Simulation summary

At the HSE level, a substitutional Sc impurity at the In site in PdIn [Pm-3m, cubic] (1 in 16) shows a substitution energy of -1.17 eV.

According to optB88-vdW, a substitutional Bi impurity at the Se site (site 3 of 7) in TiMo3Se7Te [P1, triclinic] (1 in 14) (remark: doubtful: it includes the strain energy of another functional's geometry) has a substitution energy of 1.95 eV.

At the GGA-PBEsol level, S substituting for N in Ti4ZnInN2 [P-6m2] (1 in 8) shows a substitution energy of 2.19 eV.

At the rMS-RPBEl level, Mo substituting for Ta in TiTaIr2 [P4/mmm] (1 in 8) (remark: doubtful: it includes the strain energy of another functional's geometry) shows a substitution energy of 0.66 eV.

According to SevenNet-0 (machine-learned potential), Fe substituting for Co (next to 8 Ga) in Co3ZnGa2 [P4/mmm] (1 in 12) has a substitution energy of 0.37 eV.

At the r²SCAN+rVV10 level, a substitutional Mn impurity at the Se site (3-fold site) in Bi2Se3O10 [C2/c, monoclinic] (1 in 6) (remark: doubtful: it includes the strain energy of another functional's geometry) shows a substitution energy of -2.31 eV.

According to GGA-PBEsol, Nb substituting for Ti (12-fold site) in TiW [R3] (1 in 16) has a substitution energy of 0.37 eV.

At the GGA-PBEsol level, a substitutional Sr impurity at the La site (next to 8 La, 2 Ru and 2 Sn) in La4RuSn [C2/c, monoclinic] (1 in 16) (remark: doubtful: the cells may differ in a second way, such as a distortion that only some of them made, so their differences needn't come from the stated change) shows a substitution energy of 0.37 eV.